Calculated properties

## triclinic Bi2 Ca1 Mg2 N6 Zn1 (space group P1)
DFT-LDA results
remark: doubtful: it includes the strain energy of another functional's geometry
ΔE_mix vs. P1 CaMg₃Bi₂N₆ and P1 CaZn₃Bi₂N₆: 5.574 meV/atom